DFT results

r2SCAN molecular dynamics gives the recoil ejection of AlF from the surface of fluorinated α-Al2O3(0001), with 15.3 bridging F per nm², then modified (O replaced by 2 F: 2.2 per nm²) (center-of-mass impulse on AlF along the outward normal, with its Al atom 1.34 Å below the highest atom and 4 Al-F bonds to the substrate, cell area 1.37 nm², T = 0 K) (remark: not checked against measurements) an estimated asymptotic outward kinetic energy of AlF$_2$ for an initial recoil energy of 13.36 eV of 1.15 eV, an estimated asymptotic outward kinetic energy of AlF$_2$ for an initial recoil energy of 13.76 eV of 1.75 eV and an estimated asymptotic outward kinetic energy of AlF$_2$ for an initial recoil energy of 19.23 eV of 6.86 eV.